First-principles data

r²SCAN gives Li$_{4}$EuIn (space group F$\bar{4}$3m, no. 216) a heat of formation of -0.21 eV/atom.
rev-vdW-DF2 gives InSbSe$_{3}$ (space group Cmc2$_{1}$, no. 36) a density ρ of 5.84 g cm⁻³ and an energy relative to competing phases of 8 meV/atom. In the lab, InSbSe3 (α, orthorhombic) shows a density of 6.07 g/cm³.